With HSE06+D3(BJ), we obtain for rhombohedral CO2 (R-3c, rhombohedral) a calculated Eg^dir of 8.565 eV.
With HSE06+D3(BJ), we obtain for C13H9NSe (P212121) (at 2 GPa) a calculated Eg^dir of 3.080 eV.
Calculations on orthorhombic PF3 (Ama2, orthorhombic) (under biaxial strain of -0.75% in the (100) plane) with HSE06+D3 yield a calculated Eg^dir of 7.507 eV, a reciprocal of the direction-averaged inverse hole effective mass of 4.793 m₀, a strain-induced change in total energy of 0.492 meV/atom and a mean in-plane stress σ∥ (positive = tensile) of -0.120 GPa.
With r2SCANh, we obtain for trigonal Zn2Ga2S2Se3 (P-3m1, trigonal) a calculated Eg^dir of 1.333 eV.
With GLLB-SC, we obtain for trigonal In2Al4As3P3 (P3m1, trigonal) (under biaxial strain of -1.5% in the (0001) plane) a calculated Eg^dir of 1.869 eV.
Calculations on trigonal Sr3Al3Si2SbO14 (P321, trigonal) (under biaxial strain of -0.75% in the (0001) plane) with GGA-PBEsol yield a calculated Eg^dir of 4.160 eV.
Calculations on rhombohedral Mg2Hg2SSe3 (R3m, rhombohedral) with B1WC yield a calculated Eg^dir of 0.901 eV.
Calculations on orthorhombic MgHg3S2Se2 (Fmm2, orthorhombic) (fixed MgCd3S2Se2 cell) with HSE yield a calculated Eg^dir of 1.035 eV.
With HSE, we obtain for tetragonal AlB4N5 (I-4m2, tetragonal) (-1.5% biaxial (100) strain at constant perpendicular cell length) a calculated Eg^dir of 4.939 eV, a strain-induced change in total energy of 9.376 meV/atom and a mean in-plane stress σ∥ (positive = tensile) of -15.27 GPa.
With HSE, we obtain for tetragonal Cs3Ag2I (P4/mmm, tetragonal) (uniaxial [100] strain of +3%) a calculated Eg^dir of 1.288 eV, a strain-induced change in total energy of 1.962 meV/atom and a tension-positive uniaxial stress of 0.425 GPa.
With HSE06+D3(BJ), we obtain for BaSb2Nb2O9 (I4/mmm) a calculated Eg^dir of 3.177 eV and a median of the optical transition energies of 7.172 eV.
Calculations on trigonal In2Al6P5As3 (P3m1, trigonal) with GGA-PBEsol yield a calculated Eg^dir of 0.913 eV.